Heusler Ni₂TaGa, cell and coordinates from the r²SCAN meta-GGA by r²SCAN (remark: the lattice has imaginary phonons at 295 K in one or more functionals) → ballistic conductance per unit area across the (001) plane 0.585 ×10¹⁵ S/m², ballistic conductance per unit area across the (110) plane 0.608 ×10¹⁵ S/m², ballistic conductance per unit area across the (111) plane 0.634 ×10¹⁵ S/m²
thermal ALD cycle Ir(acac)(CO)₂ / purge / N₂H₄ / purge for Ir on Ir(111), doses: 10 Pa for 2 s then 100 Pa for 10 s, with 5 s purges, acac: acetylacetonate by a mean-field microkinetic model on rev-vdW-DF2 (worse than guessing on published processes) (remark: this model missed its lab check; the model has no sink for the precursor's carbon, so any that stays limits growth; unlimited, CVD-like growth from an endless supply of gas, with solid C favoured) → net number of Ir atoms deposited per unit area per cycle at 400 °C 12 atoms/nm²
β-Si3N4 in P63/m, B on Si's site next to interstitial H, charge 0, atom: N with 1 H at 1.01 Å and 2 Si at 1.71 Å, 1.0 Å from the defect by HSE06 ΔSCF on r²SCAN geometries (remark: such values missed their lab check) → N 1s binding energy shift with respect to the corresponding site in the pristine bulk -0.03 eV, N 1s core-level shift with respect to the site-averaged pristine bulk value -0.33 eV
InGaZnO₄ in the amorphous phase, In atom (with a share of the trapped electrons; neighbours O at 2.09, 2.11, 2.18 and 2.39 Å; nearest metal In at 2.68 Å; 4.05 Å from the defect) at interstitial H (charge -1; as a hydroxyl; nearest metals Ga at 2.5 Å, Zn at 2.7 Å, In at 3.0 Å, In at 3.2 Å and Zn at 3.6 Å) by r²SCAN (remark: a learned potential made the glass; metals trap two of the electrons, and in HSE06 such forms are almost never as stable as charge +1; includes a lasting rearrangement of the glass) → increase in s-electron count within the atomic sphere relative to the same atom without the defect 0.13
α-cristobalite SiO₂(101) slab terminated by 4.9 single Si–OH groups per nm² of surface, etch step (*O)3ZrF + HCl(g) → (*O)2ZrClF···*OH (HCl adding across the Zr-O back bond; Zr in place of the reacting Si atom), periodic slab with a lateral area of 1.63 nm² by r²SCAN+rVV10 → change in outward dipole moment per cell from the initial surface to the adsorbed products -0.30 e Å
one Pd atom on free-standing monolayer h-BN with a divacancy by RPBE on r²SCAN+rVV10 geometries (remark: not checked against measurements; leaving the opening costs more) → out-of-plane migration barrier through the layer from the landing site 0.87 eV
gas-phase dissociative ionization e⁻ + InMe(acac) → InMe⁺ + acac + 2 e⁻, acac: acetylacetonato by r²SCAN-D4//ωB97X-D3(BJ) (remark: not checked against measurements) → thermodynamic threshold energy at 0 K 9.81 eV
SrTiO₃ (perovskite, 8 f.u. cell, 4 Ba in place of Sr), one quasi-random cell, (001) film at -3% biaxial strain, space group P42mc, pseudocubic axes a ≤ b by PBEsol on r²SCAN+rVV10 geometries (remark: this method missed its lab check; for one orientation of the dopants) → aa component of the electronic dielectric tensor 6.10, ε_∞ along b 6.10, clamped-ion dielectric constant in the c direction 5.18
the gas-phase dissociative electron attachment e⁻ + LuH3 → LuH2 + H⁻ by r²SCAN-D4//ωB97X-D3(BJ) (remark: not checked against measurements) → thermodynamic threshold energy at 0 K 2.28 eV
an adlayer of atomic Si on Si/Ti-terminated C54-TiSi2(131) (axes a < b < c), 1.11 nm² cell by rev-vdW-DF2 (remark: not checked against measurements) → average formation energy per adsorbed species at 17.2 per square nanometre, relative to SiH₄ and H₂ in the gas phase -0.20 eV
otherwise bare Si(001)-2×1, band of the symmetric Si-H stretch of SiH2 bonded to two Si (one mode per cell) at the reacting site before the step SiH2* → Si* + H2(g) (bridging the two atoms of one dimer (Si and Si)), lateral cell size 2.4 nm² by GGA-PBEsol → mean bond length ⟨r⟩ of the stretching bonds 1.499 Å
cation-anion co-doped m-Hf₀.₅Zr₀.₅O₂ (P21/c), Al on 3.12% of cation sites, F on 1.56% of anion sites, fully relaxed, single Zr₁₆Hf₁₅AlO₆₃F SQS by LDA → mean static relative permittivity at constant strain 18.2, lowest principal clamped static permittivity ε^S 15.0, intermediate principal static κ at fixed strain 19.2, maximum principal value of the clamped static dielectric tensor (constant strain) 20.6